DFT-r2SCAN run on Ca2La3Mg2 (Cmmm) finished: DOS-weighted average of E − E_F over occupied La 4f states = -0.60 eV